Relaxed structures from a DFT study of an adatom of Pd on free-standing monolayer 1T-ZrSe2

They can include metastable forms and reference structures, such as a clean host or a free molecule. Learned potentials proposed many of the starting structures, and made any amorphous part.

A slab (PdSe72Zr36, charge +2), relaxed in r2SCAN+rVV10:
109
Lattice="22.7573 0 0 -11.3786 19.7084 0 0 0 19" pbc="T T F"
Se 5.666 1.086 7.638
Se 9.484 1.088 7.607
Se 13.303 1.085 7.635
Se 3.787 4.378 7.626
Se 7.581 4.376 7.603
Se 11.387 4.376 7.6
Se 15.182 4.377 7.619
Se 1.878 7.65 7.643
Se 17.093 7.65 7.637
Se 5.683 7.665 7.608
Se 9.483 7.667 7.596
Se 13.285 7.665 7.601
Se -3.78 10.945 7.624
Se -0.005 10.945 7.627
Se 3.788 10.954 7.616
Se 7.585 10.959 7.609
Se 11.382 10.96 7.606
Se 15.181 10.955 7.61
Se -5.687 14.246 7.623
Se -1.893 14.234 7.617
Se 1.9 14.244 7.626
Se 9.483 14.243 7.628
Se 5.695 14.261 7.644
Se 13.273 14.262 7.641
Se -3.8 17.514 7.622
Se 0.012 17.513 7.622
Se 1.837 1.064 7.738
Se 17.133 1.061 7.735
Se -0.056 4.345 7.738
Se 19.028 4.345 7.735
Se -1.893 7.643 7.671
Se -7.605 17.531 7.67
Se 3.816 17.53 7.67
Se 7.59 17.589 7.739
Se 11.378 17.589 7.739
Se 20.864 1.096 7.817
Zr 3.801 0.005 9.247
Zr 15.167 0.005 9.244
Zr 1.936 3.307 9.186
Zr 5.709 3.283 9.195
Zr 9.485 3.286 9.161
Zr 13.26 3.283 9.189
Zr 17.033 3.307 9.18
Zr -3.797 6.575 9.245
Zr 0.01 6.575 9.25
Zr 3.801 6.586 9.199
Zr 7.591 6.573 9.167
Zr 11.378 6.573 9.164
Zr 15.168 6.587 9.191
Zr -5.683 9.862 9.179
Zr -1.894 9.854 9.209
Zr 1.895 9.861 9.186
Zr 5.692 9.855 9.171
Zr 9.484 9.852 9.169
Zr 13.277 9.855 9.164
Zr -7.577 13.141 9.18
Zr -3.788 13.142 9.185
Zr 0.001 13.141 9.187
Zr 3.789 13.141 9.186
Zr 7.577 13.127 9.2
Zr 11.393 13.126 9.198
Zr -9.481 16.418 9.249
Zr -5.689 16.426 9.207
Zr -1.894 16.423 9.183
Zr 1.901 16.426 9.207
Zr 9.485 16.381 9.187
Zr -3.788 19.703 9.177
Zr -0.001 19.703 9.176
Zr 5.692 16.418 9.25
Zr -0.006 0.007 9.418
Zr 18.974 0.005 9.418
Zr -1.894 3.278 9.417
Se 7.603 2.19 10.746
Se 11.369 2.191 10.744
Se 5.706 5.482 10.746
Se 9.486 5.475 10.73
Se 13.266 5.482 10.74
Se 7.59 8.759 10.735
Se 11.382 8.758 10.732
Se 15.168 8.771 10.746
Se 9.486 12.03 10.748
Se 13.285 12.033 10.749
Se -1.893 18.615 10.748
Se 3.83 2.21 10.784
Se 15.14 2.212 10.779
Se 1.932 5.496 10.787
Se 17.035 5.495 10.78
Se -3.801 8.782 10.78
Se 0.011 8.782 10.784
Se 3.801 8.771 10.754
Se -5.686 12.045 10.751
Se 1.897 12.046 10.756
Se 5.685 12.035 10.754
Se -1.895 12.054 10.76
Se -7.568 15.311 10.781
Se -3.783 15.326 10.758
Se -0.005 15.327 10.759
Se 3.78 15.312 10.783
Se 7.588 15.291 10.787
Se 11.382 15.291 10.786
Se -5.662 18.612 10.779
Se 1.875 18.614 10.778
Se -1.895 5.522 10.867
Se -9.439 18.592 10.867
Se 5.651 18.593 10.867
Se 0.183 2.295 10.961
Se 18.785 2.296 10.957
Se 9.484 18.407 10.961
Pd 20.861 1.098 11.404

A slab (PdSe72Zr36, charge +2, net moment 2 μB), relaxed in r2SCAN+rVV10:
109
Lattice="22.7573 0 0 -11.3786 19.7084 0 0 0 19" pbc="T T F"
Se 5.663 1.089 7.637
Se 9.48 1.09 7.607
Se 13.299 1.087 7.633
Se 3.786 4.38 7.626
Se 7.578 4.378 7.607
Se 11.382 4.378 7.604
Se 15.176 4.379 7.619
Se 1.876 7.65 7.644
Se 5.681 7.665 7.612
Se 9.48 7.668 7.603
Se 13.28 7.665 7.607
Se 17.088 7.65 7.639
Se -3.784 10.944 7.624
Se -0.009 10.944 7.626
Se 3.786 10.953 7.616
Se 7.583 10.957 7.612
Se 11.378 10.958 7.611
Se 15.176 10.954 7.613
Se -5.691 14.245 7.623
Se -1.897 14.234 7.615
Se 1.896 14.243 7.623
Se 9.481 14.24 7.626
Se 5.693 14.259 7.641
Se 13.269 14.26 7.641
Se -3.804 17.515 7.62
Se 0.008 17.514 7.619
Se 1.835 1.064 7.733
Se 17.129 1.063 7.729
Se -0.059 4.347 7.734
Se 19.023 4.347 7.731
Se -1.896 7.643 7.67
Se -7.608 17.531 7.668
Se 3.813 17.53 7.665
Se 7.587 17.588 7.732
Se 11.376 17.589 7.734
Se 20.86 1.097 7.81
Zr 3.798 0.005 9.244
Zr 15.163 0.005 9.239
Zr 1.935 3.31 9.182
Zr 5.707 3.283 9.197
Zr 9.482 3.287 9.165
Zr 13.256 3.283 9.191
Zr 17.028 3.308 9.175
Zr 0.005 6.576 9.249
Zr 3.798 6.588 9.202
Zr 7.588 6.573 9.175
Zr 11.374 6.573 9.171
Zr 15.164 6.588 9.195
Zr 18.957 6.575 9.245
Zr -5.686 9.862 9.181
Zr -1.898 9.855 9.209
Zr 1.891 9.862 9.185
Zr 5.688 9.855 9.174
Zr 9.481 9.852 9.177
Zr 13.274 9.855 9.17
Zr -7.579 13.141 9.181
Zr -3.792 13.142 9.185
Zr -0.003 13.142 9.185
Zr 3.784 13.141 9.183
Zr 7.572 13.126 9.201
Zr 11.39 13.125 9.201
Zr -5.692 16.426 9.205
Zr -1.898 16.423 9.181
Zr 1.896 16.426 9.202
Zr 5.687 16.418 9.244
Zr 9.481 16.378 9.181
Zr 13.274 16.417 9.246
Zr -3.791 19.703 9.176
Zr -0.005 19.703 9.173
Zr 18.97 0.005 9.407
Zr 22.75 0.005 9.409
Zr 20.86 3.279 9.407
Se 7.598 2.188 10.748
Se 11.366 2.188 10.745
Se 5.701 5.481 10.75
Se 9.483 5.474 10.736
Se 13.263 5.48 10.744
Se 7.585 8.76 10.741
Se 11.379 8.759 10.738
Se -1.897 18.615 10.746
Se 3.824 2.209 10.782
Se 15.139 2.21 10.777
Se 1.927 5.493 10.786
Se 17.034 5.492 10.78
Se -3.804 8.781 10.781
Se 0.007 8.782 10.783
Se 3.796 8.772 10.756
Se 15.166 8.771 10.75
Se -5.689 12.046 10.752
Se 1.894 12.047 10.754
Se 5.68 12.037 10.755
Se 9.481 12.032 10.751
Se 13.282 12.036 10.753
Se -1.898 12.054 10.76
Se -7.572 15.313 10.78
Se -3.786 15.327 10.757
Se -0.008 15.328 10.756
Se 3.777 15.314 10.779
Se 7.585 15.295 10.784
Se 11.377 15.295 10.784
Se -5.667 18.613 10.777
Se 1.873 18.613 10.774
Se -1.899 5.519 10.864
Se -9.445 18.594 10.863
Se 5.649 18.594 10.86
Se 0.178 2.295 10.955
Se 18.782 2.295 10.953
Se 9.48 18.408 10.954
Pd 20.857 1.097 11.397

A slab (PdSe72Zr36, charge +2), relaxed in r2SCAN+rVV10:
109
Lattice="22.7573 0 0 -11.3786 19.7084 0 0 0 19" pbc="T T F"
Se 0.006 4.395 7.733
Se 18.928 4.376 7.725
Se 17.005 7.706 7.735
Se 1.881 1.029 7.812
Se 20.849 0.989 7.767
Se 5.71 1.073 7.832
Se 3.852 4.409 7.815
Se 15.091 4.401 7.765
Se -1.906 7.614 7.823
Se 2.003 7.728 7.801
Se 13.163 7.711 7.785
Se -3.785 10.95 7.822
Se 15.149 10.964 7.819
Se -5.682 14.229 7.85
Se -7.583 17.491 7.849
Se 9.51 1.082 7.874
Se 13.311 1.084 7.908
Se 7.611 4.392 7.867
Se 11.381 4.37 7.865
Se 5.681 7.684 7.923
Se 9.432 7.679 7.885
Se 0.039 10.943 7.897
Se 11.319 10.967 7.874
Se -1.875 14.228 7.876
Se 1.925 14.225 7.946
Se 9.446 14.193 7.916
Se 13.253 14.218 7.868
Se 7.576 17.405 7.899
Se -3.769 17.498 7.865
Se 0.031 17.506 7.904
Se 11.369 17.492 7.891
Se 17.147 1.11 7.958
Se 3.795 10.945 7.965
Se 7.549 10.952 7.955
Se 5.681 14.216 7.981
Se 3.828 17.504 7.96
Zr 20.874 3.242 9.12
Zr 0.188 6.659 9.179
Zr 1.948 3.255 9.268
Zr 16.935 3.414 9.282
Zr 15.094 6.638 9.285
Zr 18.852 6.617 9.262
Zr 5.704 3.248 9.389
Zr 9.461 3.272 9.432
Zr 11.355 6.579 9.426
Zr -1.914 9.848 9.379
Zr 13.246 9.869 9.393
Zr 17.031 9.901 9.371
Zr -3.791 13.138 9.414
Zr -7.59 13.156 9.406
Zr 9.527 16.321 9.447
Zr -9.472 16.416 9.425
Zr -5.681 16.414 9.423
Zr 7.597 19.524 9.353
Zr -7.565 19.687 9.388
Zr -3.776 19.687 9.417
Zr 13.209 3.292 9.46
Zr 3.872 6.545 9.492
Zr 7.611 6.562 9.473
Zr 5.692 9.84 9.548
Zr 1.907 9.908 9.531
Zr 9.465 9.853 9.487
Zr -0.02 13.143 9.457
Zr 3.791 13.134 9.542
Zr 11.397 13.106 9.472
Zr -1.896 16.42 9.458
Zr 1.888 16.423 9.493
Zr 0.012 19.697 9.45
Zr 3.801 19.705 9.489
Zr 11.381 19.695 9.471
Zr 7.578 13.105 9.562
Zr 5.667 16.366 9.575
Se 3.78 2.193 10.923
Se 0.093 2.274 10.909
Se 1.8 5.45 10.875
Se 16.945 5.589 10.858
Se -0.047 8.622 10.932
Se -3.81 8.698 10.908
Se 15.154 8.766 10.92
Se 7.585 2.173 10.986
Se 11.39 2.192 11.021
Se 15.258 2.263 10.98
Se 5.68 5.419 11.02
Se 9.483 5.457 11.013
Se 13.276 5.512 10.95
Se 11.396 8.753 10.998
Se -5.69 12.018 10.969
Se -1.919 11.993 10.986
Se 13.295 12.032 10.996
Se -7.574 15.314 10.99
Se -3.796 15.306 10.997
Se -0.012 15.317 11.038
Se 11.407 15.315 11.028
Se -9.467 18.616 10.989
Se -5.691 18.611 10.976
Se -1.894 18.611 11.01
Se 1.913 18.633 11.049
Se 5.749 18.65 11.045
Se -2.312 5.127 11.068
Se 3.77 8.715 11.063
Se 7.597 8.728 11.068
Se 1.854 12.027 11.086
Se 5.675 12.026 11.114
Se 9.507 12.023 11.068
Se 3.771 15.324 11.111
Se 7.617 15.313 11.083
Se 9.492 18.513 11.064
Pd 20.535 1.241 11.18
Se 19.019 3.059 11.275

A slab (PdSe72Zr36, charge +2), relaxed in r2SCAN+rVV10:
109
Lattice="22.7573 0 0 -11.3786 19.7084 0 0 0 19" pbc="T T F"
Se -0.002 10.946 7.439
Se 3.806 10.942 7.449
Se -1.902 14.24 7.445
Se 1.899 14.241 7.44
Se 5.7 14.231 7.45
Se 1.904 1.1 7.478
Se 5.712 1.118 7.492
Se 9.489 1.112 7.506
Se 13.272 1.113 7.508
Se 17.049 1.12 7.499
Se 20.853 1.102 7.481
Se -0.002 4.368 7.474
Se 3.824 4.383 7.486
Se 7.595 4.378 7.52
Se 11.382 4.381 7.53
Se 15.169 4.379 7.53
Se 18.935 4.384 7.497
Se -1.909 7.656 7.462
Se 1.907 7.656 7.454
Se 5.709 7.656 7.486
Se 9.492 7.656 7.516
Se 13.274 7.657 7.523
Se 17.052 7.657 7.501
Se -3.808 10.941 7.461
Se 7.601 10.935 7.481
Se 11.383 10.94 7.509
Se 15.161 10.935 7.493
Se -5.7 14.229 7.459
Se 9.494 14.208 7.476
Se 13.268 14.206 7.48
Se -7.595 17.528 7.473
Se -3.792 17.535 7.466
Se 0 17.54 7.469
Se 3.792 17.537 7.464
Se 7.595 17.529 7.471
Se 11.379 17.514 7.473
Zr -0.002 0.004 8.946
Zr 3.842 0.011 9.02
Zr 18.918 0.009 9.026
Zr 1.928 3.321 9.021
Zr 20.832 3.323 9.028
Zr 0.003 6.591 9.017
Zr 3.8 6.586 9.043
Zr -1.894 9.861 9.012
Zr 1.898 9.862 9.005
Zr 5.691 9.853 9.039
Zr -7.573 13.124 9.047
Zr -3.784 13.135 9.014
Zr 0.002 13.138 9
Zr 3.788 13.134 9.004
Zr 7.576 13.126 9.035
Zr -5.67 16.412 9.018
Zr -1.888 16.418 9.019
Zr 1.893 16.417 9.016
Zr 5.674 16.412 9.014
Zr 9.469 16.378 9.013
Zr 13.29 16.377 9.014
Zr 11.38 0 9.066
Zr 5.711 3.298 9.098
Zr 9.49 3.291 9.098
Zr 13.269 3.291 9.103
Zr 17.049 3.297 9.113
Zr -3.798 6.587 9.057
Zr 7.593 6.573 9.082
Zr 11.378 6.571 9.099
Zr 15.165 6.572 9.096
Zr 9.483 9.847 9.075
Zr 13.275 9.846 9.084
Zr -5.688 9.854 9.055
Zr 11.379 13.114 9.083
Zr -3.773 19.706 9.06
Zr 3.774 19.705 9.062
Se 3.776 2.181 10.611
Se 7.585 2.176 10.648
Se 18.987 2.178 10.618
Se -1.884 5.489 10.606
Se 1.894 5.492 10.598
Se 5.677 5.488 10.639
Se -3.775 8.773 10.611
Se 0.004 8.768 10.582
Se 3.781 8.773 10.598
Se 7.572 8.77 10.633
Se 15.184 8.771 10.645
Se -1.888 12.048 10.578
Se 1.894 12.047 10.572
Se 9.468 12.05 10.629
Se -5.673 12.054 10.608
Se 5.675 12.051 10.595
Se 13.287 12.051 10.635
Se -7.574 15.329 10.599
Se -3.789 15.325 10.587
Se 0.002 15.319 10.581
Se 3.791 15.321 10.582
Se 7.573 15.322 10.593
Se 11.378 15.345 10.603
Se -9.378 18.549 10.649
Se 9.383 18.543 10.648
Se -5.687 18.599 10.605
Se -1.896 18.592 10.618
Se 1.897 18.59 10.618
Se 5.688 18.595 10.606
Se 11.378 2.175 10.655
Se 15.172 2.172 10.655
Se 0.007 2.313 10.651
Se 9.478 5.477 10.66
Se 13.278 5.476 10.666
Se 17.083 5.487 10.652
Se 11.377 8.766 10.653
Pd 0.003 -0.001 11.561

A slab (PdSe72Zr36), relaxed in r2SCAN+rVV10:
109
Lattice="22.7573 0 0 -11.3786 19.7084 0 0 0 19" pbc="T T F"
Se 9.483 1.076 7.621
Se 3.78 4.373 7.634
Se 7.578 4.369 7.6
Se 11.389 4.369 7.6
Se 15.186 4.372 7.637
Se 5.676 7.663 7.6
Se 9.483 7.665 7.583
Se 13.29 7.662 7.6
Se -3.781 10.947 7.647
Se -0.01 10.947 7.648
Se 3.777 10.959 7.622
Se 7.581 10.963 7.6
Se 11.384 10.963 7.599
Se 15.189 10.959 7.62
Se -5.685 14.245 7.646
Se -1.896 14.234 7.642
Se 1.894 14.245 7.647
Se 9.482 14.25 7.634
Se -3.8 17.511 7.647
Se 0.009 17.511 7.648
Se 5.664 1.077 7.654
Se 13.303 1.076 7.657
Se -1.896 7.643 7.698
Se 1.867 7.651 7.656
Se 17.099 7.651 7.656
Se 5.686 14.267 7.655
Se 13.279 14.266 7.653
Se -7.603 17.53 7.695
Se 3.812 17.53 7.698
Se 1.835 1.058 7.762
Se 17.13 1.058 7.765
Se -0.064 4.346 7.764
Se 19.028 4.346 7.766
Se 7.584 17.592 7.764
Se 11.381 17.592 7.762
Se 20.861 1.096 7.851
Zr 7.588 6.571 9.15
Zr 11.378 6.571 9.15
Zr 9.483 9.853 9.15
Zr 1.919 3.299 9.202
Zr 5.7 3.281 9.195
Zr 9.483 3.286 9.158
Zr 13.266 3.282 9.198
Zr 17.047 3.297 9.207
Zr 3.796 6.58 9.197
Zr 15.171 6.58 9.197
Zr -5.686 9.857 9.199
Zr -1.896 9.85 9.229
Zr 1.895 9.858 9.2
Zr 5.69 9.854 9.158
Zr 13.276 9.854 9.156
Zr -7.581 13.14 9.197
Zr -3.791 13.141 9.209
Zr -0.001 13.14 9.209
Zr 3.79 13.141 9.199
Zr 7.577 13.132 9.196
Zr 11.388 13.132 9.195
Zr -5.694 16.427 9.227
Zr -1.896 16.422 9.209
Zr 1.901 16.427 9.229
Zr 9.482 16.396 9.202
Zr -3.791 19.705 9.198
Zr 0 19.705 9.2
Zr 3.795 0.009 9.269
Zr 15.171 0.009 9.272
Zr 0.009 6.569 9.271
Zr 18.957 6.567 9.273
Zr 5.696 16.419 9.272
Zr 13.268 16.418 9.268
Zr 18.981 0.009 9.462
Zr 22.744 0.009 9.46
Zr 20.862 3.269 9.462
Se 7.604 2.199 10.747
Se 11.361 2.199 10.749
Se 5.71 5.486 10.739
Se 9.483 5.48 10.717
Se 13.256 5.486 10.74
Se 3.81 8.77 10.748
Se 7.591 8.757 10.717
Se 11.375 8.757 10.716
Se 15.155 8.771 10.748
Se 5.689 12.025 10.748
Se 9.483 12.022 10.738
Se 13.277 12.025 10.746
Se 3.84 2.215 10.793
Se 15.126 2.215 10.797
Se 1.942 5.502 10.795
Se 17.024 5.503 10.797
Se -3.805 8.785 10.799
Se 0.013 8.784 10.799
Se -5.692 12.044 10.767
Se 1.899 12.043 10.769
Se -1.896 12.053 10.779
Se -7.57 15.307 10.796
Se -3.786 15.325 10.778
Se -0.006 15.326 10.779
Se 3.778 15.307 10.798
Se 7.587 15.277 10.794
Se 11.381 15.277 10.793
Se -5.662 18.612 10.797
Se -1.897 18.617 10.768
Se 1.87 18.612 10.799
Se -1.896 5.53 10.894
Se -9.434 18.586 10.89
Se 5.643 18.586 10.893
Se 0.191 2.3 10.976
Se 18.777 2.299 10.979
Se 9.484 18.396 10.976
Pd 20.863 1.096 11.417

A slab (PdSe72Zr36, charge +1, net moment 1 μB), relaxed in r2SCAN+rVV10:
109
Lattice="22.7573 0 0 -11.3786 19.7084 0 0 0 19" pbc="T T F"
Se 5.664 1.08 7.65
Se 9.484 1.079 7.617
Se 13.302 1.078 7.649
Se 3.781 4.373 7.634
Se 7.578 4.369 7.601
Se 11.387 4.37 7.6
Se 15.182 4.374 7.628
Se 5.678 7.661 7.601
Se 9.484 7.663 7.586
Se 13.288 7.662 7.601
Se -3.782 10.944 7.64
Se -0.011 10.945 7.639
Se 3.78 10.956 7.615
Se 7.583 10.96 7.601
Se 11.384 10.96 7.602
Se 15.186 10.955 7.619
Se -5.687 14.244 7.639
Se -1.897 14.233 7.632
Se 1.895 14.245 7.638
Se 9.483 14.245 7.633
Se 5.691 14.263 7.65
Se -3.801 17.511 7.638
Se 0.009 17.511 7.638
Se -1.895 7.642 7.689
Se 1.871 7.648 7.65
Se 17.096 7.648 7.651
Se 13.276 14.263 7.65
Se -7.606 17.53 7.687
Se 3.813 17.528 7.688
Se 1.835 1.062 7.756
Se 17.13 1.057 7.752
Se 20.862 1.094 7.837
Se -0.06 4.344 7.756
Se 19.029 4.345 7.753
Se 7.587 17.588 7.755
Se 11.377 17.588 7.755
Zr 1.929 3.302 9.202
Zr 5.705 3.281 9.197
Zr 9.483 3.284 9.159
Zr 13.261 3.281 9.194
Zr 17.037 3.302 9.191
Zr 3.798 6.583 9.198
Zr 7.588 6.571 9.154
Zr 11.376 6.571 9.156
Zr 15.168 6.583 9.196
Zr -1.895 9.849 9.223
Zr -5.684 9.857 9.194
Zr 1.894 9.859 9.191
Zr 5.69 9.853 9.158
Zr 9.482 9.851 9.155
Zr 13.276 9.853 9.161
Zr -7.579 13.139 9.193
Zr -3.79 13.139 9.201
Zr -0.001 13.139 9.2
Zr 3.788 13.139 9.191
Zr 7.576 13.127 9.198
Zr 11.39 13.126 9.198
Zr -5.692 16.424 9.221
Zr -1.895 16.421 9.2
Zr 1.9 16.424 9.222
Zr 9.483 16.384 9.2
Zr -3.791 19.702 9.191
Zr -0.001 19.702 9.192
Zr 3.796 0.005 9.263
Zr 15.169 0.005 9.261
Zr 0.01 6.57 9.265
Zr 18.958 6.567 9.263
Zr 5.694 16.416 9.265
Zr 13.272 16.417 9.261
Zr 18.977 0.003 9.443
Zr 22.746 0.006 9.442
Zr 20.864 3.272 9.444
Se 7.603 2.194 10.749
Se 11.364 2.194 10.748
Se 5.71 5.484 10.742
Se 9.483 5.477 10.721
Se 13.259 5.483 10.74
Se 3.807 8.771 10.748
Se 7.59 8.756 10.721
Se 11.377 8.756 10.722
Se 15.16 8.769 10.75
Se 5.686 12.026 10.748
Se 9.484 12.021 10.742
Se 3.835 2.211 10.794
Se 15.133 2.214 10.789
Se 1.94 5.5 10.794
Se 17.028 5.495 10.79
Se -3.802 8.781 10.794
Se 0.014 8.783 10.793
Se -5.689 12.042 10.764
Se 1.899 12.043 10.762
Se 13.28 12.027 10.75
Se -1.895 12.052 10.773
Se -7.57 15.306 10.792
Se -3.785 15.324 10.772
Se -0.007 15.324 10.772
Se 3.779 15.305 10.793
Se 7.586 15.278 10.793
Se 11.38 15.281 10.793
Se -5.662 18.611 10.792
Se -1.895 18.614 10.762
Se 1.872 18.611 10.792
Se -1.894 5.524 10.884
Se -9.436 18.587 10.882
Se 5.647 18.586 10.883
Se 0.187 2.295 10.974
Se 18.781 2.295 10.965
Se 9.484 18.399 10.973
Pd 20.86 1.095 11.414

A slab (PdSe72Zr36, charge +1, net moment 1 μB), relaxed in r2SCAN+rVV10:
109
Lattice="22.7573 0 0 -11.3786 19.7084 0 0 0 19" pbc="T T F"
Se 5.672 1.083 7.842
Se 9.485 1.086 7.794
Se 13.296 1.081 7.843
Se 7.577 4.372 7.785
Se 11.389 4.37 7.783
Se 15.198 4.367 7.85
Se 1.875 7.658 7.849
Se 5.675 7.666 7.789
Se 9.482 7.667 7.761
Se 13.29 7.664 7.782
Se 17.093 7.657 7.842
Se -3.788 10.949 7.814
Se 0 10.948 7.819
Se 3.783 10.958 7.804
Se 7.58 10.965 7.79
Se 11.383 10.965 7.785
Se 15.183 10.956 7.793
Se -5.688 14.239 7.81
Se -1.893 14.235 7.798
Se 1.9 14.239 7.819
Se 13.279 14.26 7.842
Se -3.794 17.52 7.811
Se 0.006 17.519 7.815
Se 3.77 4.369 7.85
Se -1.894 7.652 7.899
Se 5.686 14.26 7.85
Se 9.482 14.262 7.851
Se -7.598 17.528 7.893
Se 3.807 17.527 7.901
Se 1.87 1.058 7.997
Se 17.096 1.059 8.001
Se -0.048 4.379 8.001
Se 19.011 4.377 8
Se 7.564 17.564 8.002
Se 11.399 17.564 7.998
Se 20.861 1.098 8.414
Zr 9.486 3.297 9.348
Zr 7.592 6.575 9.331
Zr 11.372 6.576 9.328
Zr 9.483 9.85 9.332
Zr 13.269 9.849 9.347
Zr 7.61 0.003 9.377
Zr 11.354 0.002 9.38
Zr 5.714 3.299 9.391
Zr 13.257 3.299 9.39
Zr 3.813 6.584 9.395
Zr 15.153 6.582 9.389
Zr -5.702 9.879 9.379
Zr -1.894 9.88 9.389
Zr 1.91 9.878 9.388
Zr 5.7 9.851 9.357
Zr -7.574 13.121 9.377
Zr -3.785 13.144 9.366
Zr -0.006 13.145 9.372
Zr 3.782 13.119 9.389
Zr 7.585 13.118 9.396
Zr 11.381 13.115 9.391
Zr -5.665 16.412 9.382
Zr -1.894 16.419 9.367
Zr 1.877 16.413 9.39
Zr 15.083 -0.001 9.481
Zr 1.941 3.308 9.481
Zr 17.031 3.309 9.488
Zr 0.042 6.647 9.484
Zr -3.834 6.651 9.48
Zr -9.434 16.354 9.477
Zr 5.645 16.353 9.486
Zr 9.486 16.377 9.481
Zr -7.499 19.706 9.476
Zr -1.897 3.522 9.68
Zr -11.178 19.595 9.681
Zr 7.383 19.594 9.681
Se 7.613 2.196 10.933
Se 11.353 2.198 10.934
Se 5.721 5.492 10.936
Se 9.485 5.486 10.902
Se 13.247 5.494 10.933
Se 3.811 8.78 10.941
Se 7.596 8.756 10.906
Se 11.373 8.756 10.902
Se 15.154 8.782 10.933
Se 5.683 12.022 10.942
Se 9.486 12.012 10.937
Se 13.286 12.022 10.933
Se -5.68 12.051 10.946
Se -1.898 12.068 10.949
Se -3.776 15.322 10.945
Se -0.019 15.322 10.95
Se -1.896 18.606 10.947
Se 3.872 2.208 11.011
Se 15.091 2.209 11.013
Se 1.952 5.535 11.014
Se 17.014 5.54 11.012
Se -3.805 8.831 10.993
Se 0.01 8.83 10.997
Se 1.888 12.051 10.955
Se -7.53 15.286 10.989
Se 3.739 15.289 10.999
Se 7.564 15.254 11.016
Se 11.405 15.255 11.011
Se -5.622 18.591 10.989
Se 1.831 18.592 10.995
Pd 20.86 1.097 11.057
Se -9.333 18.53 11.149
Se 0.227 2.318 11.232
Se 18.739 2.323 11.239
Se -1.896 5.645 11.154
Se 9.487 18.357 11.232
Se 5.545 18.533 11.155

A slab (PdSe72Zr36, charge +1, net moment 1 μB), relaxed in r2SCAN+rVV10:
109
Lattice="22.7573 0 0 -11.3786 19.7084 0 0 0 19" pbc="T T F"
Se -1.904 7.661 7.448
Se 1.902 7.662 7.443
Se -3.803 10.947 7.44
Se 3.802 10.947 7.434
Se -0.001 10.951 7.427
Se -5.698 14.236 7.443
Se -1.901 14.243 7.431
Se 1.899 14.243 7.429
Se 5.696 14.236 7.438
Se 1.904 1.102 7.486
Se 5.7 1.113 7.49
Se 9.482 1.106 7.489
Se 13.277 1.106 7.491
Se 17.061 1.113 7.497
Se 20.852 1.104 7.491
Se -0.002 4.374 7.471
Se 3.815 4.383 7.479
Se 7.588 4.374 7.499
Se 11.382 4.375 7.503
Se 15.175 4.373 7.507
Se 18.946 4.381 7.49
Se 5.705 7.658 7.465
Se 9.49 7.652 7.485
Se 13.274 7.653 7.489
Se 17.056 7.657 7.473
Se 7.596 10.936 7.456
Se 11.381 10.939 7.474
Se 15.164 10.938 7.462
Se 9.49 14.209 7.453
Se 13.268 14.21 7.456
Se -7.596 17.536 7.474
Se -3.797 17.537 7.459
Se -0.001 17.538 7.455
Se 3.796 17.537 7.458
Se 7.594 17.538 7.472
Se 11.379 17.522 7.468
Zr 0 0.01 8.957
Zr 3.836 0.014 9.033
Zr 11.38 0.001 9.047
Zr 18.925 0.008 9.042
Zr -1.911 3.321 9.041
Zr 1.915 3.322 9.029
Zr -3.794 6.584 9.035
Zr 0.002 6.593 9.013
Zr 3.796 6.585 9.025
Zr 9.481 9.846 9.039
Zr 13.276 9.845 9.044
Zr -5.688 9.852 9.023
Zr -1.896 9.862 8.996
Zr 1.899 9.862 8.993
Zr 5.69 9.852 9.015
Zr -7.575 13.123 9.021
Zr -3.787 13.136 8.998
Zr 0.001 13.14 8.987
Zr 3.789 13.135 8.993
Zr 7.576 13.124 9.014
Zr 11.378 13.111 9.048
Zr -5.678 16.412 9.013
Zr -1.892 16.419 9.006
Zr 1.893 16.419 9.004
Zr 5.677 16.41 9.01
Zr 9.473 16.375 8.998
Zr 13.283 16.373 9
Zr 7.603 -0.002 9.052
Zr 15.158 -0.002 9.054
Zr 5.703 3.301 9.084
Zr 9.487 3.291 9.072
Zr 13.272 3.291 9.075
Zr 17.058 3.298 9.093
Zr 7.59 6.574 9.052
Zr 11.379 6.57 9.065
Zr 15.169 6.572 9.061
Se 3.779 2.189 10.611
Se 7.588 2.181 10.63
Se 11.378 2.178 10.629
Se 15.17 2.178 10.635
Se 18.982 2.185 10.618
Se 0.01 2.324 10.646
Se -1.892 5.506 10.598
Se 1.9 5.508 10.591
Se 5.682 5.493 10.618
Se 9.479 5.479 10.629
Se 13.278 5.478 10.633
Se 17.078 5.492 10.627
Se -3.782 8.779 10.586
Se 0.002 8.777 10.569
Se 3.785 8.778 10.579
Se 7.577 8.769 10.603
Se 11.378 8.764 10.615
Se 15.181 8.77 10.609
Se -5.678 12.05 10.581
Se 5.678 12.048 10.574
Se 9.473 12.043 10.598
Se 13.283 12.044 10.601
Se -1.892 12.051 10.561
Se 1.893 12.05 10.559
Se -7.576 15.316 10.581
Se -3.789 15.323 10.573
Se 0 15.322 10.567
Se 3.789 15.321 10.57
Se 7.575 15.31 10.576
Se 11.377 15.332 10.585
Se -9.392 18.53 10.646
Se 9.393 18.52 10.646
Se -5.686 18.598 10.602
Se -1.895 18.595 10.603
Se 1.894 18.593 10.603
Se 5.685 18.593 10.604
Pd 11.38 19.691 11.573
